[r2SCAN] BaB2O5H2 [P2/c]: mean electron mass = 0.57 m_e
[r²SCAN+U] PuUO4 [R-3m]: mean electron mass = 6.30 m_e
[r2SCAN] PbNa2P2O7 [P-1]: mean electron mass = 1.30 m_e
[r2SCAN] AmRb2Te3O12 [R-3m]: mean electron mass = 5.80 m_e
[r2SCAN] CaSr3O4 [Pm-3m]: mean electron mass = 0.54 m_e
[r2SCAN] RbSbSeO6 [P312]: mean electron mass = 0.60 m_e
[r²SCAN+rVV10] PdO2F2 [P-1]: mean electron mass = 2.70 m_e
[r²SCAN+rVV10] C10H10AgF6N4PS [P21212]: mean electron mass = 6.70 m_e
[r²SCAN+rVV10] C12H14CdI2N2 [C2/c]: mean electron mass = 2.00 m_e
[r²SCAN+U] natisite-type lithium vanadyl silicate: mean electron mass = 13.00 m_e
[r2SCAN] K2Li2PdO4 [C2/m]: mean electron mass = 4.00 m_e
[r2SCAN] Na7H5O [Cmcm]: mean electron mass = 0.78 m_e
[r²SCAN+U] Ba2NiIrO6 [Fm-3m]: mean electron mass = 3.00 m_e
[r2SCAN] BaZnAlF7 [P21/c]: mean electron mass = 0.59 m_e
[r²SCAN+rVV10] BaGeP2 [I-42d]: mean electron mass = 0.39 m_e
[r2SCAN] Cs3SbF6 [R3]: mean electron mass = 1.90 m_e
[r2SCAN] BaCeN2 [P63/mmc]: mean electron mass = 0.70 m_e
[r²SCAN+rVV10] Ra2AmS6 [P42/nmc]: mean electron mass = 4.70 m_e
[r²SCAN+rVV10] SnCa5Se6 [C2/m]: mean electron mass = 0.43 m_e
[r²SCAN+rVV10] Y7PtBr12 [R-3]: mean electron mass = 1.30 m_e
[r²SCAN+rVV10] BaAgPuS3 [Cmcm]: mean electron mass = 5.70 m_e
[r²SCAN+rVV10] TmTbGeI2 [P3m1]: mean electron mass = 0.32 m_e
[r2SCAN] glaserite-type tripotassium sodium diselenate [P-3m1]: mean electron mass = 0.58 m_e
[r²SCAN+rVV10] C9H18N2O4 [P21]: mean electron mass = 4.70 m_e
[r²SCAN+U+rVV10] Mg5MnCl12 [C2/m]: mean electron mass = 5.40 m_e
[r²SCAN+rVV10] Pd3Fr2S4 [Fmmm]: mean electron mass = 1.10 m_e
[r²SCAN+rVV10] CdTl2GeO4 [Pmn21]: mean electron mass = 0.49 m_e
[r2SCAN] CaPH [P21/m]: mean electron mass = 0.42 m_e
[r2SCAN] Hf2CuLaN4 [Cmcm]: mean electron mass = 0.85 m_e
[r²SCAN+rVV10] C17H16O [P21]: mean electron mass = 3.30 m_e
[r²SCAN+rVV10] CaRbGeBr5 [C2/c]: mean electron mass = 1.40 m_e
[r²SCAN+rVV10] C16H14O2 [P21212]: mean electron mass = 3.90 m_e